[AM05] YCu₃Ge [No. 99]: density of states within about 0.2 eV of the Fermi level = 0.495 states/eV per atom